Simulation summary

We ran r2SCAN+D3(BJ) on Ge substituting for Sn in Ca2Pt2Sn (space group C2/m) (1 in 6) and found that its substitution energy is 0.07 eV.

We ran vdW-DF2 on a sodium atom occupying a zirconium lattice site (site 1 of 2) in Hf2N5NbZr2 (space group C2, No. 5) (1 out of 6) (remark: doubtful: it includes the strain energy of another functional's geometry) and found that its substitution energy is 0.53 eV.

We ran r2SCAN on a chlorine atom occupying a selenium lattice site (site 3 of 7) in SSe7Zn8 (space group P3m1, No. 156) (1 out of 21) and found that its substitution energy is 1.58 eV.

When a tin atom occupying a gallium lattice site (11-fold site) in Ga4Mg7 (space group P-6m2, No. 187) (1 out of 12) is calculated with PBEsol, the substitution energy is -0.01 eV.